Calculated properties

crystal; space group; system; functional; remark; ²⁷Al C_Q [MHz]; spin density integrated over the atom's Voronoi cell [electrons]
wurtzite AlN; P63mc; Ge on Al's site next to Li on Al's site, charge +1, spin 1, about C1 symmetry, nucleus: Al with 4 N at 1.86 to 1.90 Å, 4.61 Å from the atom with the most spin; PBEsol on HSE06 geometries; the ground state is unsure; -3.84; 0.001